DFT results

optB88-vdW run on Li6CuGa (P-6m2) finished: atomic volume = 15.9 Å³ per atom
r²SCAN run on WHf3O8 (C2/m) finished: formation energy per atom = -3.29 eV/atom
LDA run on BaSn3O4 (Cm) finished: theoretical band gap = 0.76 eV
PBEsol run on LaYNb2O8 (C2) finished: a-axis lattice constant = 7.118 angstrom, b lattice parameter = 11.16 angstrom, unit cell dimension c = 5.111 angstrom, calculated density = 5.840 g/cm³, mean nearest-neighbour distance = 1.964 angstrom, conventional unit cell angle β = 130.7 °
optB86b-vdW run on Ge2Si2C (R3m), biaxial ε∥ = -1%, (0001) plane finished: near-Fermi-level density of states (DOS, window half-width ≈ 0.2 eV) = 0.167 states/eV per atom
LAK run on WMoO6, atomically thin sheet, under an in-plane biaxial strain of -3% (remark: doubtful) finished: electron affinity = 7.75 eV
PBEsol run on SnGe2CO8 (Cmm2), lattice parameters set to SnGe2SiO8 values finished: mean nearest-neighbour distance = 1.678 angstrom, average C-site bond length (6 nearest neighbors) = 1.885 angstrom
PBEsol run on SnGeS3Se (P1), +3% biaxial strain in the (001) plane finished: E_strain = 1.077 meV atom⁻¹, average in-plane stress (tensile positive) = 0.247 GPa
MACE-MPA-0 (machine-learned potential) run on TaV3C4 (Pm-3m) finished: atomic volume = 9.6 Å³ per atom
PBEsol0 run on GeTiO4 (P-3m1) finished: theoretical band gap = 5.61 eV
PET-OMat-S (machine-learned potential) run on Ti2TaRh6Pt3 (Pmm2) finished: atomic volume = 14.7 Å³ per atom
PBEsol run on Cd3Be3SSe5 (P3m1) finished: Debye temperature from elastic constants = 257.9 K